Simulation summary

According to LC-ωPBE-D3(BJ)/SMD//B3LYP-D4, the aqueous reaction SiHF2(SiH3) + S(O)2(OH)(OOH) → H2SO4 + SiF2(OH)(SiH3) (undissociated molecules at 1 mol/L in pure water, no explicit solvent) (remark: checked against only a few measurements) has a reaction Gibbs energy Δ_rG at 25 °C of -480.9 kJ/mol.
At the PBEsol level, an ordered substitutional alloy with Cu occupying 1/16 of the Ru sites in ruthenium (space group P63/mmc) (neutral Ru15Cu supercell, space group P-6m2, uniaxial tension along [0001], all other stress components relaxed) (remark: not checked against measurements; earlier instabilities weren't tested; the pure host has one before its peak) shows a theoretical tensile strength, taken at the first true-stress peak of 35.9 GPa, an engineering tensile strain at peak stress of 12.5 % and a change in ideal tensile strength relative to the pure host of -24.7 %.
At the LAK on r2SCAN geometries level, an O atom (bonded to 2 In and 1 Ga; 3.05 Å from the defect) at an O vacancy (charge +2; the missing O was bonded to 1 In and 2 Ga; nearest metals In at 2.3 Å, Ga at 2.3 Å, Ga at 2.4 Å, In at 2.9 Å and In at 3.4 Å) in amorphous indium gallium zinc oxide with an atomic ratio of In:Ga:Zn = 3:2:1 (remark: such values missed their lab check; a learned potential made the glass; includes a lasting rearrangement of the glass) shows a ¹⁷O C_Q of 5.94 MHz.
According to r2SCAN, a Ga atom (neighbours O at 1.91, 1.93, 2.05, 2.07 and 2.13 Å; H at 1.62 Å; nearest metal In at 2.97 Å; 1.62 Å from the defect) at an O vacancy with one H 3.5 Å away (charge -1; as H on metal; the missing O was bonded to 3 In and 1 Ga; the metals nearest to the vacant site are In at 1.6 Å, In at 1.8 Å, In at 2.2 Å, Zn at 3.5 Å and Ga at 3.6 Å) in am-InGaZnO4 (remark: such values missed their lab check; a learned potential made the glass; metals trap two of the electrons, and in HSE06 such forms are almost never as stable as charge +1; the sign means little, as η is near 1) has a ⁷¹Ga quadrupolar coupling constant C_Q of 19.2 MHz and a quadrupolar asymmetry parameter η_Q of 0.97.
At the harmonic transition-state theory on RPBE//rev-vdW-DF2 level, the reaction Ti(CH3CH(CH2)CH3)CpCl2* + H* → TiCpCl2* + CH3CH(CH3)CH3* on Al-terminated Al3Ti(110) (remark: an adsorbate's ring lies on the surface, and has nearly left its metal) shows a log10 of the site-normalized forward rate constant in s⁻¹ at unit coverages, 200 °C of 8.2, a log10 of the site-normalized forward rate constant in s⁻¹ at unit coverages, 300 °C of 9.1 and a log10 of the site-normalized forward rate constant in s⁻¹ at unit coverages, 400 °C of 9.7.
According to PBEsol on HSE06 geometries, the Zn_{Ga}–Mn_{Ga} pair in wurtzite gallium nitride (space group P63mc) (charge -1, spin 2, about Cs symmetry, nucleus: N with 1 Mn at 1.89 Å, 2 Ga at 1.91 Å and 1 Zn at 2.09 Å, 1.89 Å from the atom with the most spin) has an isotropic ¹⁴N hfcc of 0.31 MHz, a dipolar hyperfine coupling T of ¹⁴N (A∥ = A_iso + 2T) of -1.39 MHz and a Voronoi spin population of the atom of 0.015 electrons.
According to r2SCAN on r2SCAN+rVV10 geometries, a C atom (in C4H12N2Si; bonded to 3 H and N; one of 4 alike) of the adsorbed product of the step N-SiH(NMe2)2* + H → N-Si(NMe2)2* + H2 (earlier: SiH(NMe2)3 binds at N-H and loses NMe2 as HNMe2) on β-Si3N4(0001) surface with 6.0 NH2 and 6.0 NH groups per nm² (surface coverage 0.67 nm⁻²) (remark: the product may have lower forms) has a ground-state q_Bader(C) of 0.40 e, a C Bader charge (core-hole state, incl. hole charge) of -0.75 e, a screening electrons gained by the adsorbate with the core hole (Bader count, which overstates charge transfer) of 0.10 and a spread of initial-state C 1s binding-energy shifts over like sites (maximum minus minimum) of 0.22 eV.
At the TASK level, an As dangling bond (backed by two Ga) with added SH near the interface of Al2O3 on As-terminated GaAs(001) (0.7 Å below the upper Al2O3/As-terminated GaAs(001) interface (interface 1), in the GaAs) (remark: one site in one model; one charge is only metastable; a lower structure may be missing; the passivant also bonds to other atoms; the passivant doesn't stay bonded at the defect; the defect moves or rebonds away from this site; the same calculation in HSE06 missed its lab check) shows an E_t − E_v (+2/0), GaAs of -0.57 eV.
According to r2SCAN, an In atom (with a share of the trapped electrons; neighbours O at 2.24, 2.25, 2.29, 2.31 and 2.61 Å; nearest metal Ga at 3.15 Å; 1.74 Å from the defect) at an O vacancy (charge 0; the missing O was bonded to 3 In and 1 Ga; nearest metals In at 1.7 Å, In at 2.0 Å, In at 2.4 Å, Ga at 2.4 Å and Ga at 3.4 Å) in amorphous InGaO_x (In/Ga = 1/1) (remark: such values missed their lab check, which had only other elements; a learned potential made the glass) has a ¹¹⁵In quadrupole coupling C_Q (eQV_zz/h) of -46 MHz and a quadrupolar asymmetry parameter η_Q of 0.60.
According to ωB97M-V/SMD//B3LYP-D4, the aqueous-phase oxidation of Si(GeH3)(OH)2-GeH3 (a cluster representing SiGe) at the Si-Ge bond by the HO2⁻ ion (no additional explicit water molecules, 1 M etchant, stepwise oxidation) (remark: this method missed its lab check; the change with temperature is unreliable; with so few waters the barrier may be far off; ωB97M-V's barriers for Ge and SiGe are far above those from measured etch rates) has a free energy of activation ΔG_act (80 °C, max. rise from reactants or any prior minimum) of 31.5 kJ/mol and a log10 of the Eyring rate constant per bond (s⁻¹) at 80 °C and 1 M etchant of 8.2.
At the LC-ωPBE-D3(BJ)/SMD//B3LYP-D4 level, the aqueous cleavage of the Sc-O bond of ScF2(H2O)-OSc(OH)2(H2O) (a cluster model of Sc2O3) by H3PO4 (3 further explicit waters, etchant at 1 mol/L, a path on which the metal first binds the new group) (remark: this method missed its lab check; in ωB97M-V/SMD it lies below a neighboring minimum, so is no barrier from that side; includes the metal's uptake of water; the metal may hold too few waters; forms with a further bridge, which can be much lower, were left out) shows a G(TS2) − G(separated reactants) for H transfer at 25 °C of -121.6 kJ/mol.
At the r2SCAN level, the S–vacancy complex in cubic aluminum (space group Fm-3m) (S coordinated by 9 Al, vacancy formation energy included, S from H2S releasing H2) (remark: not checked against measurements) shows a heat of solution without zero-point correction of 1.02 eV and a ZPE-corrected solution energy of 0.91 eV.